Within HSE, the (100) surface of TaV5C4 (C2/m) (6.1 Å film) is found to have a work function of 4.32 eV.